Simulation summary

2×1 reconstruction of Si(100) with one NH₂ and one H coadsorbed on each dimer and NH₂ at the same end of every dimer in a row, reaction Si-H* + aniline → Si-NHPh* + H2, 1.18 nm² cell; r²SCAN+rVV10; N–Si bond length of the newly formed bond in the product 1.76 Å